First-principles data

SrCu₂SiSe₄ [#23], (011) surface plane by r²SCAN (remark: perhaps lowered by a distortion) → surface energy 0.34 J m-2
V7Ge [Pm-3], (201) surface by r²SCAN → work function φ 4.40 eV